First-principles data

crystal & space group & system & experiment & functional & remark & result \\
\hline
trigonal silicon carbide (SiC) & P3m1 & neutral C-site vacancy (site 2 of 3), C-rich environment, 24 atoms per supercell & - & MACE-MPA-0+D3(BJ) (machine-learned potential) & - & formation enthalpy 2.38 eV \\
A15 V$_3$Ir & - & substitutional Fe impurity at the Ir site, 1 of 8 replaced & - & DFT (LDA) & - & a-axis lattice constant 4.681 Å; ⟨d⟩ from the doped site to its 12 NNs 2.573 Å; volumetric strain based on volume per atom -1.061 % \\
trigonal Mg$_2$ZnS$_3$(11$\bar{2}$0) slab & P$\bar{3}$m1 & slab thickness = 9.1 Å & - & DFT (PBEsol) & - & valence band maximum below the vacuum level 5.02 eV \\
tetragonal lithium manganese phosphate (LiMnPO$_4$) & I$\bar{4}$ & substitutional Co impurity at the Mn site, 1 of 5 replaced & - & DFT (PBEsol) & - & total spin magnetic moment of the cell 23 μB; maximum site-projected spin moment 3.946 μB \\
rock-salt HfC & Fm-3m & - & formation enthalpy = -230.3 kJ/mol (B1, 298 K) & DFT (LDA) & doubtful: it includes the strain energy of another functional's geometry & formation energy per atom -1.01 eV atom⁻¹ \\
orthorhombic ordered K$_{0.5}$Na$_{0.5}$Al$_{0.5}$Ga$_{0.5}$Te$_2$ & I222 & - & - & DFT (PBEsol) & doubtful & ε$_s$ 16.1 \\
cubic trivanadium silicide & - & neutral Si-site vacancy, periodic cell with 32 atoms & - & DFT (PBE) & - & average outward breathing displacement of the defect's nearest neighbours 0.035 Å; maximum displacement of a host atom from its unrelaxed position 0.040 Å \\
zinc blende ZnS & F$\bar{4}$3m & substitutional Sb impurity at the S site, 1 of 16 replaced & - & DFT (PBE) & doubtful: it includes the strain energy of another functional's geometry & substitution energy 3.53 eV \\
cubic zirconium nitride & - & - & - & DFT (PBEsol) & - & density of states N(E) averaged over approximately E$_F$ ± 0.4 eV 0.311 states/eV per atom \\
hexagonal potassium antimonide & - & - & density = 2.35 g/cm³ (Na3As type), a = 6.03, c = 10.69 Å (α) & DFT (r2SCAN) & - & crystal density 2.305 g cm⁻³; nearest-neighbor distance averaged over all atoms 3.546 Å; a-axis lattice constant 6.076 Å; unit cell dimension c 10.77 Å; average bond length from K to its 9 closest atoms 3.842 Å \\
tetragonal CoRu & P4/mmm & - & - & PET-OMat-S (machine-learned potential) & - & average volume per atom 12.2 A^3/atom \\
orthorhombic ScNbB$_2$ & Pmc2$_1$ & neutral Sc-on-Nb antisite, 32-atom host supercell, chemical potentials taken from the elemental phases & - & DFT (PBE) & - & formation enthalpy 0.51 eV \\
orthorhombic lithium hydrosulfide (LiHS) & Ama2 & neutral Li-site vacancy, periodic cell with 48 atoms & - & DFT (PBEsol) & - & total spin magnetic moment of the cell 1 μB; maximum site-projected spin moment 0.075 μB \\
monoclinic ZnSnAsP & Cc & neutral O interstitial, 32-atom host supercell, chemical potentials taken from the elemental phases & - & DFT (PBEsol) & - & formation enthalpy -1.45 eV \\
hexagonal ordered W$_{0.5}$Mo$_{0.5}$Te$_2$ & P$\bar{6}$m2 & substitutional In impurity at the Mo site, 1 of 4 replaced & - & rev-vdW-DF2 & doubtful & substitution energy 2.61 eV \\
palladium (Pd) & - & (110) face, slab thickness = 6.8 Å & Pd (fcc, Fm-3m): mean surface energy = 2.1 J/m² & DFT (PBEsol) & - & surface energy per unit area 1.96 J/m2 \\
tetragonal ordered Mg$_{0.5}$Zn$_{0.5}$O & P4/mmm & substitutional Sb impurity at the Zn site, 1-in-8 doping, with +3% equibiaxial strain parallel to (001) & - & DFT (PBE) & - & substitution energy 3.70 eV \\
cubic NaO$_3$Br(001) slab & P2$_1$3 & slab thickness = 10.0 Å & - & DFT (r2SCAN) & - & surface energy per unit area 0.24 J/m2 \\
HfTi3O8 & Cmmm & - & - & SevenNet-l3i5 (machine-learned potential) & - & average volume per atom 11.2 A^3/atom \\
orthorhombic ordered ZnS$_{0.25}$Se$_{0.25}$Te$_{0.5}$ & Amm2 & - & - & DFT (LDA) & - & calculated max. energy gap near E$_F$ 0.809 eV; calculated HOMO-LUMO gap 0.809 eV \\
monoclinic In$_5$GaAs$_6$ & Cm & - & - & DFT (LDA) & doubtful: it includes the strain energy of another functional's geometry & formation energy per atom -0.23 eV atom⁻¹ \\
orthorhombic Fe$_3$CoB$_4$ & Pmn2$_1$ & - & - & DFT (PBEsol) & - & density of states N(E) averaged over approximately E$_F$ ± 0.4 eV 0.751 states/eV per atom; degree of spin polarisation around E$_F$ -59.36 %; maximum site-projected spin moment 1.245 μB \\
cubic manganese diselenide (MnSe$_2$) & Pa$\bar{3}$ & (001) face, slab thickness = 5.8 Å & - & DFT (PBEsol) & not the ground state & maximum site-projected spin moment 2.944 μB \\
orthorhombic CoNiSi$_2$(010) slab & Pmn2$_1$ & slab thickness = 10.4 Å & - & PET-OMat-S (machine-learned potential) & - & surface energy per unit area 2.36 J/m2 \\